{"formula": "a-InGaZnO4 model prepared by cooling at 270 K/ps", "case": "Ga atom (neighbours O at 1.81, 1.84 and 1.94 Å; H at 1.54 Å; nearest metal In at 2.94 Å; 1.54 Å from the defect) at an O vacancy holding one H (charge -1; as H on metal; the missing O was bonded to 2 In and 1 Ga; nearest metals In at 1.8 Å, Ga at 2.1 Å, In at 2.4 Å, In at 3.5 Å and Ga at 3.5 Å)", "xc": "DFT (r2SCAN)", "remark": "such values missed their lab check; a learned potential made the glass; it may ionize in a larger cell; metals trap two of the electrons, and in HSE06 such forms are almost never as stable as charge +1", "quadrupole interaction constant C_Q of the ⁷¹Ga nucleus [MHz]": 33.9, "η (EFG)": 0.81}